Computed values

Task: estimate the r2SCAN result for interstitial K in amorphous W36Si14N50 (optimized from starting points in the largest free-volume pockets, avg. over sites) (remark: not checked against measurements; a learned potential made the glass; the glass settled further at some sites).
Answer: solution energy (against bulk K) -0.24 eV

Task: estimate the rev-vdW-DF2 on r2SCAN+rVV10 geometries result for one N2 molecule in GeSe2 glass (lowest-energy site in one cell, centered 1.89 Å from the nearest atom of the pristine glass, shortest contact N–Se 3.34 Å) (remark: not checked against measurements; a learned potential made the glass; counted from a lower form of the glass).
Answer: solution energy (from the free gas, negative if bound) -0.18 eV

Q: What does r2SCAN+rVV10 on r2SCAN geometries give for interstitial W in amorphous GeS2 (charge state +3, EF at midgap, averaged over the lowest-energy site of each cell) (remark: not checked against measurements; a learned potential made the glass; charge or spin leaves the guest in some cells; the guest binds to a flaw of the glass in some cells)?
A: The solution energy (against bulk W) is 2.60 eV and the solution energy (against a free W atom) is -5.76 eV.

Q: What does optB86b-vdW on r2SCAN geometries give for hafnium-site tantalum (Ta(Hf)) in HfB2 (space group P6/mmm) (chemical potentials bounded by the elemental phases or spontaneous vacancy formation, competing compounds not considered) (remark: not checked against measurements; may not be converged with the cell's size)?
A: The solution energy (Hf-rich, Ta from bulk Ta) is 0.97 eV and the solution energy (B-rich, Ta from bulk Ta) is -2.15 eV.